DFT results

a Si dangling bond (backed by three O) near the interface of SiO2 on Si(111) (model 2), 1.2 Å into the amorphous SiO2 from interface 1, total charge 0, reaction: Si• + H2 → Si-H + H by RPBE (remark: one path at one site in one model; the same calculation in HSE06 missed its lab check) → relative energy of the initial state (zero: separated neutral dangling bond and H2 gas molecule) 0.18 eV, E_TS relative to neutral DB + H2(g) 0.72 eV, ΔE_FS vs. DB⁰ + H2(g) 0.67 eV, reaction energy for infinitely separated reactants and products 0.55 eV